Calculated properties

MnPt9Zn2 (P4/mmm)
functional: r²SCAN
local magnetic moment on Mn: 4.02 μB

Cu3FeSe4 (Pmn21)
functional: r²SCAN
local magnetic moment on Fe: 3.34 μB

Cr3K3Se8Ta (R-3m)
functional: r²SCAN+rVV10
local magnetic moment on Cr: 3.04 μB
local magnetic moment on Ta: 0.51 μB

NiPd4Pt3 (I4/mmm)
functional: r²SCAN
local magnetic moment on Ni: 1.24 μB

Al2CrMn (P4mm)
functional: r²SCAN
local magnetic moment on Cr: -2.21 μB
local magnetic moment on Mn: 3.11 μB

NpBr4 (P2/c)
functional: r²SCAN+rVV10
local magnetic moment on Np: 2.92 μB

VCo5 (Cmmm)
functional: r²SCAN
local magnetic moment on V: -1.21 μB

BaCa4Zn (P4/mmm)
functional: r²SCAN
local magnetic moment on Ba: -0.03 μB
local magnetic moment on Zn: 0.07 μB

Br6KPuTl2 (P21/c)
functional: r²SCAN+U
local magnetic moment on Pu: 4.81 μB

La14MgY (Amm2)
functional: r²SCAN
local magnetic moment on Y: -0.06 μB

NaPd6U (P4/mmm)
functional: r²SCAN
local magnetic moment on U: 1.67 μB

NiPd9Pt2 (P4/mmm)
functional: r²SCAN
local magnetic moment on Ni: 1.15 μB
local magnetic moment on Pt: 0.39 μB

Li2YbTaF8 (I-4)
functional: r²SCAN
local magnetic moment on Yb: -0.20 μB
local magnetic moment on Ta: 0.58 μB

AgZn2MnSe4 (I-42m)
functional: r²SCAN
local magnetic moment on Ag: -0.08 μB
local magnetic moment on Mn: 4.02 μB
local magnetic moment on Se: -0.07 μB

Li4Np3S8Y (R-3m)
functional: r²SCAN
local magnetic moment on Y: 0.03 μB
local magnetic moment on Np: 3.61 μB

AgCl6NpTl (P-31c)
functional: r²SCAN+U
local magnetic moment on Np: 2.89 μB